Calculated properties

| compound | symmetry | case | method | remark | result |
|---|---|---|---|---|---|
| near-interface Si dangling bond with two C and one N back-bonds at nitrided SiO2 on 4H-SiC(11-20) | - | 0.6 Å into the 4H-SiC from interface 2, total charge 0, reaction: Si-H + HF → Si-F + H2 | r2SCAN+rVV10 | one path at one site in one model; not checked against measurements | E(initial) w.r.t. isolated passivated site (q = 0) + gas-phase HF 0.36 eV; energy of the transition state with respect to a lone neutral passivated site and a free HF molecule 1.68 eV; EFS relative to isolated neutral passivated site + HF(g) -0.31 eV; energy of the separated products relative to the separated reactants -1.44 eV |
| S at the Σ7 (21-30)[0001] symmetric tilt grain boundary in hcp Ru | - | one solute atom per 0.61 nm² | DFT (PBEsol) | only its sign in r2SCAN was checked against measurements; the host has moments that may be an artifact | effect of solute on work of separation, per solute atom, Rice-Wang (positive = cohesion-enhancing, negative = embrittling), ground-state solute site on either fracture surface -2.67 eV |
| intermediate complex in the ligand exchange MoO₂F₂ + BH₃ → MoH(O)₂F + BH₂F in the gas phase | - | singlet, whose only reacting bonds are the old Mo-F and the new Mo-H, off the path | ωB97X-D3(BJ) | - | S − ΣS(free reactants) at 298 K, 1 bar -130.2 J/(mol K); internuclear distance R(O–B) of the additional bond between the two reactant fragments 1.36 Å; O-B MBO (additional reactant–reactant bond) 1.11; Hirshfeld charge of the first reactant fragment -0.07 e |
| amorphous indium gallium zinc oxide with an atomic ratio of In:Ga:Zn = 1:3:2 | - | Zn atom (bonded to 4 O at 1.91 to 2.06 Å), defect-free quenched configuration #5 | HSE06 on r2SCAN geometries | such values missed their lab check; a learned potential made the glass; the sign means little, as η is near 1 | ⁶⁷Zn NQCC (C_Q) -13.3 MHz |
| 4H-SiC | P63mc | C on Si's site next to a vacancy of Si, 4H polytype, charge -3, spin 1/2, on the hexagonal site of Si and the quasi-cubic site of Si, about Cs symmetry, nucleus: C with 1 C at 1.67 Å and 3 Si at 1.92 to 1.94 Å, 2.6 Å from the atom with the most spin, mean of 2 alike | PBEsol on HSE06 geometries | - | isotropic HFCC for ¹³C 15.3 MHz; b(¹³C) (where A∥ = a + 2b) 1.69 MHz; spin density integrated over the atom's Voronoi cell 0.014 electrons |
| BN | F-43m | interstitial Ni, neutral | r2SCAN + T-matrix | not checked against measurements; rough, as a distortion around the defect is nearly unstable | resonant frequency of phonon–defect scattering 2.9 THz |
| reaction of H₃O⁺(aq) with the GaAs model cluster Ga(OH)₂(H₂O)-AsH₂ that hydrolyzes the Ga–As bond | - | no further explicit waters, etchant at 1 mol/L, hydrolysis | DLPNO-CCSD(T)/CBS//B3LYP-D4 plus ωB97M-V/SMD solvation | this method missed its lab check; includes the metal's uptake of water; the metal may hold too few waters; with so few waters the separated reactants lie too high, so the etchant seems too reactive | Gibbs energy change ΔG for forming the prereaction complex from the separated reactants at 25 °C -61.5 kJ/mol; G_rel of the first TS (H transfer) at 25 °C, referenced to the free reactants 23.2 kJ/mol; ΔG(intermediate) vs. separated reactants (bond intact, no new ligand on the metal except H2O, 25 °C) -29.1 kJ/mol; ΔG(isolated reactants → transition state 2) for cleavage of the Ga–As bond at 25 °C -26.5 kJ/mol; ΔG of the product complex vs. separated reactants (25 °C) -29.0 kJ/mol |
| bare RuAl (110) substrate | - | C atom (bonded to H, 2 C and Ru; one of 8 alike) of intact adsorbed RuCp2, adsorbate coverage of 1.00 per nm² | r2SCAN on r2SCAN+rVV10 geometries | at best metastable, as a reacted form is lower; the hole is probably overscreened in this small cell; a charge-transfer final state, so the main line may lie higher | QTAIM charge of C in the presence of the core hole, including the hole's charge -1.24 e; extra electrons in the adsorbate's Bader volumes with the core hole relative to the ground state (overestimate of charge transfer) 0.59 |
| monoclinic HfO2 | P21/c | interstitial H next to interstitial H, net spin 0 μB at charge +2 and 1 μB at charge +1 | HISS | one charge is never the lowest (negative U); the pair isn't bound at some charges | mass-weighted structural difference ΔQ = (Σ mi ΔR_i²)^½ between charge states +2 and +1 2.39 amu^½ Å; maximum displacement of any atom between the q = +2 and q = +1 geometries 0.19 Å |
| gaseous methoxo(methyl)bis(methylcyclopentadienyl)hafnium (Hf(MeCp)2Me(OMe)) | - | C atom (bonded to 3 H and C; one of 2 alike), one molecule in free space | HSE06 ΔSCF on r2SCAN+rVV10 geometries | its lab check passed, but lacked some of these elements | carbon 1s ionisation energy referred to the vacuum level and calibrated against one measured line 290.46 eV; carbon 1s core-electron binding energy shift (ΔCEBE) from C bonded to 4 H in gaseous CH₄ -0.38 eV |
| HF₂⁻-induced splitting of GeH(GeH₃)₂-SiH₃ (SiGe model cluster) at its Ge–Si bond under aqueous conditions | - | adduct-free direct pathway, 1 M etchant, 3 added explicit waters | ωB97M-V/C-PCM//B3LYP-D4 | this method missed its lab check | Gibbs energy change ΔG for forming the prereaction complex from the separated reactants at 25 °C 46.9 kJ/mol; Gibbs free energy change from the separated reactants to the bond-cleaved intermediate bearing a new group on the central atom at 25 °C 178.8 kJ/mol; ΔG(isolated reactants → TS2) at 25 °C (Ge-O formation and 2 H transfers in TS2) 182.0 kJ/mol; ΔG of the product complex vs. separated reactants (25 °C) 32.8 kJ/mol |
| van der Waals stack of 8 WSe₂ monolayers in AbA BcB CaC AbA BcB CaC AbA BcB registry | - | stacking order: bottom → top, anions: uppercase | HSE06 on r2SCAN+rVV10 geometries | not checked against measurements | wavefunction weight on layer 3 from the bottom at the conduction band edge Ec 27 %; wavefunction weight on layer 4 from the bottom at the conduction band edge Ec 12 %; wavefunction weight on layer 5 from the bottom at the conduction band edge Ec 4 %; wavefunction weight on layer 6 from the bottom at the conduction band edge Ec 1 %; wavefunction weight on layer 7 from the bottom at the conduction band edge Ec 0.00 %; wavefunction weight on layer 8 from the bottom at the conduction band edge Ec 0.00 % |